Computed values

Q: What does DFT-r2SCAN give for a neutral O self-interstitial (O_i) in cubic titanium copper oxide Ti3Cu2O in #213 (24 atoms per supercell, pure elements as reference)?
A: The energy of formation is -3.32 eV.

Task: estimate the DFT-HSE06 result for trigonal strontium niobium vanadium oxide Sr5Nb3VO15 in #156.
Answer: mass per unit volume 5.398 g cm⁻³, average distance from each atom to its closest neighbor 2.026 angstrom, unit-cell parameter a 5.602 angstrom, lattice constant c 11.41 angstrom, average distance d_avg from Nb to the 3 nearest atoms 1.889 angstrom and average distance d_avg from V to the 3 nearest atoms 1.700 angstrom

Task: estimate the DD-r2SCANH result for Te substituting for Br in Rb2CdCl2Br2 in I4/mmm (1 in 10) (remark: doubtful).
Answer: computed maximum gap around the Fermi energy 3.056 eV

Task: estimate the DFT-r2SCAN result for orthorhombic Hf2TaAg intermetallic in #40.
Answer: formation energy from the elements 0.12 eV/atom